Computed values

r2SCAN+rVV10 predicts that Mg2Sc2AlGaO8 in #6 (remark: doubtful: it includes the strain energy of another functional's geometry) has a formation energy referenced to the R3m phases of MgScGaO4 and MgScAlO4 of -0.700 meV/atom.

PBE+D3(BJ) predicts that a 2D slab of Pt2Se3Te in #156 (3L) has a density of states N(E) averaged over approximately EF ± 0.2 eV of 0.271 states/eV per atom.

revPBE predicts that CaYAsS (1 1 0) in #123 (slab thickness = 5.7 Å) (remark: doubtful: it includes the strain energy of another functional's geometry) has a γ_surf of 0.45 J m⁻².

PBEsol predicts that tantalum substituting for tungsten in WB4 in #71 ((001)-oriented, in-plane biaxial strain of +1.5%, 1 of 6 sites doped) has a density of states N(E) averaged over approximately EF ± 0.4 eV of 0.136 states/eV per atom.

PBE predicts that InGaCuO4 in #160 has a volume of 12.1 A^3/atom.

r2SCAN gives neutral indium on the scandium site (site 3 of 3) in Sc5InN6 in #164 (36-site supercell, all Δμ = 0 relative to the elemental phases) an E_f of 4.75 eV.

HSEsol predicts that HfGeO4 (0 0 1) in #13 (slab thickness = 7.4 Å) has an ionization potential (IP) of 6.95 eV.

PBE predicts that carbon substituting for nitrogen (site 3 of 8) in GeSi2N4 in #6 (with 6.25% carbon) has a total spin magnetic moment of the cell of 1 Bohr magnetons and a maximum spin magnetic moment on a single atom of 0.356 Bohr magnetons.

vdW-DF predicts that LaYSe2 in P4/mmm has a volume of 27.9 A^3/atom.

vdW-DF-C09 gives a neutral Li interstitial in MgSiAs2 in R-3m (52-atom cell, from the pure elements) (remark: doubtful: it includes the strain energy of another functional's geometry) an E_f of 0.10 eV.

PBEsol gives Sn2PbO4 in P42/mbc a Voigt–Reuss–Hill shear modulus of 13.62 GPa, a Young's modulus E in the Hill approximation of 37.26 GPa, a C11 of 50.06 GPa, a C12 of 46.66 GPa, a C13 of 31.79 GPa and a C33 of 116.2 GPa.

PBE+D3 gives Cs5Rb6NaO12 in #25 (remark: doubtful: the cell and its end members may not have kept one structure) a formation energy referenced to the Pmmn phases of CsRbO2 and RbNaO2 of 18.09 meV/atom.

PBE predicts that MnP-type CrP in #62 (remark: doubtful: it includes the strain energy of another functional's geometry) has a ΔEf of -0.54 eV per atom. When it is measured, the formation enthalpy is -106.7 kJ/mol (298 K, relative to red phosphorus).

LDA gives Br substituting for I in a sheet of ZnI2 (1 in 24) an EA of 3.31 eV.

PBE predicts that Al substituting for Ge in GeSi4C5 in I-4m2 (1 in 5) (remark: doubtful) has a total spin magnetic moment of the cell of 0.166 Bohr magnetons and a maximum spin magnetic moment on a single atom of 0.006 Bohr magnetons.

PBEsol predicts that Pt2Mo-type VNi2 (0 0 1) in #71 (slab thickness = 11.3 Å) has a γ_surf of 3.08 J m⁻².